{"compound": "wet-etch step in which aqueous HF2⁻ breaks the W-O bond of the WO3 cluster model WO2(OH)-OWO2OH", "system": "2 additional explicit H₂O, etchant at 1 mol L⁻¹, path starting with binding of the new group at the metal center", "method": "ωB97M-V/C-PCM//B3LYP-D4", "remark": "this method missed its lab check; includes the metal's uptake of water; the metal may hold too few waters; forms with a further bridge, which can be much lower, were left out", "G_rel of the reactant complex (RC) at 25 °C, with the infinitely separated reactants set to zero [kJ mol⁻¹]": -75.9, "relative Gibbs energy of TS1 (W-F formation, 25 °C, separated reactants taken as zero) [kJ mol⁻¹]": -72.0, "ΔG of the first intermediate (bond unbroken, new non-aqua ligand on the metal) vs. separated reactants at 25 °C [kJ mol⁻¹]": -94.3, "ΔG_TS2 (W-F bond forming + H transfer, T = 25 °C, relative to the free reactants) [kJ mol⁻¹]": -99.9, "Gibbs free energy of the second intermediate (bond intact, new non-water ligand on the metal) relative to the separated reactants at 25 °C [kJ mol⁻¹]": -144.4, "ΔG of the product complex vs. separated reactants (25 °C) [kJ mol⁻¹]": -119.6}